With LAK + Boltzmann transport with a constant mean free path, we obtain for PdMgLiSb (F-43m, cubic) (r2SCAN structure) (remark: not checked against measurements; the lattice has imaginary phonons at 295 K in one or more functionals) a Δρ_⊥/ρ_0 (orbital, averaged over three axes, Bλ = 100 T·nm) of 3.2 %, a Δρ_⊥/ρ_0 (orbital, averaged over three axes, Bλ = 1000 T·nm) of 110 %, a longitudinal orbital MR ratio [ρ(B) − ρ(0)]/ρ(0) at Bℓ = 100 T nm, three-axis mean of 2.7 % and a longitudinal orbital MR ratio [ρ(B) − ρ(0)]/ρ(0) at Bℓ = 1000 T nm, three-axis mean of 33 %.